Within PBEsol, rhombohedral AlGa3O6 (space group R3) (remark: doubtful: it includes the strain energy of another functional's geometry) is found to have a mixing energy relative to Al2O3 and Ga2O3 in the R-3 structure of 10.01 meV/atom.
Within PBEsol, AlGaO3 (space group R-3) (remark: doubtful: it includes the strain energy of another functional's geometry) is found to have a mixing energy relative to Al2O3 and Ga2O3 in the R-3 structure of 15.78 meV/atom.